* reaction [Ag(C$_{2}$H$_{7}$NO)(H$_{2}$O)]⁺ + C$_{2}$H$_{7}$NO ⇌ [Ag(C$_{2}$H$_{7}$NO)$_{2}$]⁺ + H$_{2}$O in aqueous solution, ligand, in any protonation state: ethanolamine: PBE0-D3(BJ)/SMD//B3LYP-D4 with no outer waters (remark: the same calculation in ωB97M-V/SMD missed its lab check; the method's mean absolute error on like measurements is 10.0 log units) log₁₀ K$_{bind}$ (25 °C) 6.8